Simulation summary

Crystal & Theory & Result \\
\hline
Be hopping along Si⁰-Si¹⁺-O at a Si(111)/SiO2 interface, model E (entry 21: Si-Si 2.38 Å, Si-O-Si 127°) at -1.5% strain with charge +1 & PET-MAD (a learned potential) & E$_{final}$ − E$_{initial}$ for the jump -1.32 eV; diffusion barrier 0.0337 eV \\
Σ3 twist (110) grain boundary in Mo with O in hole 3 and O for its tight atom & PET-MAD (a learned potential) & per-defect segregation energy -2.29 eV; grain boundary energy per unit area -2.83 J/m²; excess volume ΔV/A 0.579 Å \\
O/Ni(1 ML)/Cu/Fe(110) (ε = -4.9%) & r2SCAN (our DFT code) & O adsorption energy at 1/4 ML coverage -2.80 eV; differential adsorption energy of oxygen on going from 1/4 to 1/2 monolayer -1.33 eV; O adsorption energy (θ = 1/2 → 1 ML) 0.191 eV; surface-normal vibrational wavenumber of O at 1/4 ML 431 cm^-1 \\
substitutional indium impurity at the amorphous-Ti$_{0.50}$Si$_{0.50}$-on-Si contact (sample 11, atomic plane 4, Si site 4, first shell of 1 Ti and 4 Si) & r2SCAN (VASP, relaxed, spin orbit: False) & segregation energy ΔE$_{seg}$ vs. bulk -1.04 eV; change in n-type Schottky barrier height 0.358 eV; volume expansion caused by the dopant 2.00 Å^3 \\
Ga impurity occupying Ge site 11 in the amorphous Ti$_{0.50}$Ge$_{0.50}$ contact film on Ge (sample 1, neighbouring atoms: 8 Ti and 1 Ge) & r2SCAN meta-GGA & volume expansion caused by the dopant 0.300 Å^3; remaining energy difference once the dopant is removed 0.00066 eV; residual volume change after dopant removal (absolute value) 0.27 Å^3 \\
Σ13(510) grain boundary in Cu with C in hole 3 and its roomy atom taken out and S for its tight atom & PET-MAD (a learned potential) & per-defect segregation energy -0.436 eV; grain boundary energy per unit area 0.869 J/m²; excess volume ΔV/A 1.06 Å \\
Σ19(331) grain boundary in Cu with S in hole 1 and S in hole 2, in a 2-fold cell & r2SCAN meta-GGA & per-defect segregation energy -0.92 eV; grain boundary energy per unit area -0.143 J/m²; excess volume ΔV/A 1.23 Å \\
O/Ru/Rh/Ru(0001) & r2SCAN (VASP) & O adsorption energy at 1/4 ML coverage -3.21 eV; adsorbate-induced work function change at 1/4 ML 0.25 eV \\
oxygen on a monolayer of Fe on Cu(111) & the mean of r2SCAN and BEEF-vdW & O adsorption energy at 1/4 ML coverage -3.27 eV; differential adsorption energy of oxygen on going from 1/4 to 1/2 monolayer -2.41 eV; O adsorption energy (θ = 1/2 → 1 ML) -1.58 eV; surface-normal vibrational wavenumber of O at 1/4 ML 498 cm^-1; energy of surface–subsurface layer interchange in the presence of chemisorbed O 0.72 eV per atom \\
B hopping along Si⁰-Si³⁺-O at a rough Si(001)/SiO2 interface (entry 19: Si-Si 2.35 Å, Si-O-Si 140°) at +6.0% strain & r2SCAN (CP2K, relaxed) & formation energy referenced to the atom in crystalline Si 1.22 eV; diffusion barrier 1.88 eV \\
insertion of SiBr$_{2}$ into the H$_{3}$Ge–NH$_{2}$ bond & CCSD(T) at the basis limit & E(separated reactants) − E(complex) 103.11 kJ mol⁻¹; ΔE‡_ins -20.97 kJ mol⁻¹; ΔE$_{r}$ -223.30 kJ mol⁻¹ \\
O on Ag(111) under +3% strain & BEEF-vdW (Quantum ESPRESSO) & O adsorption energy at 1/4 ML coverage -0.314 eV; differential adsorption energy of oxygen on going from 1/4 to 1/2 monolayer 0.538 eV; adsorbate-induced work function change at 1/4 ML 1.2 eV; surface-normal vibrational wavenumber of O at 1/4 ML 314 cm^-1 \\